Simulation summary

When Ba2Pt3 in C2/c is calculated with rev-vdW-DF2, the DOS within ~0.4 eV of E_F is 0.398 states/eV per atom.
We ran r2SCAN on tetragonal MnRh5Se8 in I-4m2, no. 119 (remark: doubtful) and found that its DOS within ~0.4 eV of E_F is 0.378 states/eV per atom, its spin polarisation of the electronic states near the Fermi level is 17.98 % and its largest local magnetic moment (spin contribution) is 3.824 Bohr magnetons.
When Ir substituting for Pt in L12 Fe3Pt in Pm-3m (1 in 8) is calculated with r²SCAN+rVV10, the DOS within ~0.4 eV of E_F is 0.844 states/eV per atom, the spin polarisation of the electronic states near the Fermi level is -73.41 %, the total spin moment m_s of the cell is 74.97 Bohr magnetons and the largest local magnetic moment (spin contribution) is 3.098 Bohr magnetons.
When monoclinic Cu3Ag4AuAl in Cm, no. 8 is calculated with SG4, the DOS within ~0.4 eV of E_F is 0.304 states/eV per atom.
We ran HSE06 on A15 Nb3Sn in Pm-3n, no. 223 and found that its DOS within ~0.4 eV of E_F is 0.960 states/eV per atom.
When neutral antisite copper on the palladium sublattice (next to 2 Cu, 8 Pd and 2 Zn) in orthorhombic Pd6CuZn2 in Fmmm, no. 69 (27-atom cell) is calculated with HSE06, the DOS within ~0.4 eV of E_F is 0.269 states/eV per atom.
When a substitutional tin impurity at the platinum site in L12 Mn3Pt in Pm-3m, no. 221 (25% Sn) is calculated with PBEsol, the DOS within ~0.4 eV of E_F is 1.358 states/eV per atom, the spin polarisation of the electronic states near the Fermi level is 14.95 %, the total spin moment m_s of the cell is 9.473 Bohr magnetons and the largest local magnetic moment (spin contribution) is 0.800 Bohr magnetons.
When tetragonal YZr2Zn in P4mm, no. 99 is calculated with r2SCAN, the DOS within ~0.4 eV of E_F is 1.013 states/eV per atom.
When the neutral hafnium vacancy in rhombohedral HfTi4C2N3 in R3m, no. 160 (40-atom cell) is calculated with r²SCAN+SOC, the DOS within ~0.4 eV of E_F is 0.267 states/eV per atom.
When the neutral zirconium vacancy (site 2 of 3) in rhombohedral Zr5S8 in R-3m, no. 166 (26-atom cell) is calculated with r2SCAN, the DOS within ~0.4 eV of E_F is 0.250 states/eV per atom.
We ran HSE06 on a substitutional iron impurity at the silicon site (site 1 of 3) in orthorhombic Nb5Si3 in Fmmm, no. 69 (1 in 12) and found that its DOS within ~0.4 eV of E_F is 0.301 states/eV per atom, its spin polarisation of the electronic states near the Fermi level is -9.46 %, its total spin moment m_s of the cell is 3.388 Bohr magnetons and its largest local magnetic moment (spin contribution) is 3.354 Bohr magnetons.
When neutral antisite platinum on the palladium sublattice (site 1 of 2) in tetragonal CrPtPd6 in P4/mmm, no. 123 (32-atom cell) is calculated with r²SCAN+rVV10, the DOS within ~0.4 eV of E_F is 1.238 states/eV per atom, the spin polarisation of the electronic states near the Fermi level is 39.79 % and the largest local magnetic moment (spin contribution) is 3.419 Bohr magnetons.
We ran PBEsol on a substitutional hafnium impurity at the scandium site (12-fold site) in hexagonal Sc6ZnSb2 in P-62m, no. 189 (8.33% Hf) and found that its DOS within ~0.4 eV of E_F is 1.278 states/eV per atom.
When tetragonal Fe4Pd3Ni in I4/mmm, no. 139 is calculated with r2SCAN, the DOS within ~0.4 eV of E_F is 0.622 states/eV per atom, the spin polarisation of the electronic states near the Fermi level is -59.18 % and the largest local magnetic moment (spin contribution) is 3.186 Bohr magnetons.
When orthorhombic Hf2Ti2Al3 in Cmmm, no. 65 is calculated with r²SCAN+D3(BJ)-ATM, the DOS within ~0.4 eV of E_F is 0.538 states/eV per atom.
We ran r2SCAN on Ti5Ga2Sn in Fmmm and found that its DOS within ~0.4 eV of E_F is 1.168 states/eV per atom.